Computed values

[PBEsol] orthorhombic Ti2NbSi (Cmcm), neutral titanium vacancy (V_{Ti}): change of the net moment by a vacancy = 0.00 μB
[r²SCAN] orthorhombic Sr2PdSn6 (Cmce), neutral strontium vacancy (V_{Sr}): change of the net moment by a vacancy = 0.00 μB
[r²SCAN] orthorhombic La2AuSi3 (Fmmm), neutral gold vacancy (V_{Au}): change of the net moment by a vacancy = 0.00 μB
[r²SCAN+U] tetragonal Ba5Y8Mn4O21 (I4/m), neutral manganese vacancy (V_{Mn}): change of the net moment by a vacancy = 3 μB
[r²SCAN] triclinic Y4Zr3O12 (P-1), neutral oxygen vacancy (V_{O}): change of the net moment by a vacancy = 0.00 μB
[r²SCAN] LiScSi2O6 (C2/c), neutral O vacancy: change of the net moment by a vacancy = 0.00 μB
[HSE06] kesterite Cu2ZnGeTe4, neutral tellurium vacancy (V_{Te}): change of the net moment by a vacancy = 0.00 μB
[r²SCAN] orthorhombic La3Pd3Al (Cmcm), neutral palladium vacancy (V_{Pd}): change of the net moment by a vacancy = 0.00 μB
[r²SCAN] orthorhombic CaPdCd (Pnma), neutral calcium vacancy (V_{Ca}): change of the net moment by a vacancy = 0.00 μB
[r²SCANh] Zr2SiN (P63/mmc), neutral N vacancy: change of the net moment by a vacancy = 0.00 μB
[r²SCAN+rVV10] CuGeAsTe (Pmn21), neutral Te vacancy: change of the net moment by a vacancy = 0.00 μB
[r²SCAN+rVV10] orthorhombic Sr3Ag2Sn3 (Cmcm), neutral tin vacancy (V_{Sn}): change of the net moment by a vacancy = 0.00 μB
[r²SCAN] orthorhombic LiZnCl3 (Cmc21), neutral zinc vacancy (V_{Zn}): change of the net moment by a vacancy = 0.00 μB
[r²SCAN] orthorhombic Ta3Fe3AlSi5 (Immm), neutral tantalum vacancy (V_{Ta}): change of the net moment by a vacancy = 0.05 μB
[r²SCAN] SrMg2V2O8 (I41cd), neutral O vacancy: change of the net moment by a vacancy = 0.00 μB
[r²SCAN+U] Ba3MnNb2O9 (P-3m1), neutral O vacancy: change of the net moment by a vacancy = 0.54 μB
[r²SCAN] monoclinic Rb2Cd2O3 (P21/c), neutral cadmium vacancy (V_{Cd}): change of the net moment by a vacancy = 0.00 μB
[r²SCAN+rVV10] chalcopyrite silver aluminum selenide, neutral silver vacancy (V_{Ag}): change of the net moment by a vacancy = 0.00 μB
[r²SCAN] orthorhombic Cu2CdIn2Se5 (C2221), neutral copper vacancy (V_{Cu}): change of the net moment by a vacancy = 0.00 μB
[r²SCAN] TiRhCu2 (I4/mmm), neutral Ti vacancy: change of the net moment by a vacancy = 0.00 μB
[r²SCAN] Ba2La2Se5 (Cmce), neutral Ba vacancy: change of the net moment by a vacancy = 0.00 μB
[r²SCAN+rVV10] monoclinic La4N2Se3 (C2/c), neutral lanthanum vacancy (V_{La}): change of the net moment by a vacancy = 1 μB
[r²SCAN] triclinic Cu2C3S3 (P-1), neutral copper vacancy (V_{Cu}): change of the net moment by a vacancy = 0.00 μB
[r²SCAN+rVV10] orthorhombic ordered HgSe0.75S0.25 (Pmn21), neutral mercury vacancy (V_{Hg}): change of the net moment by a vacancy = 0.00 μB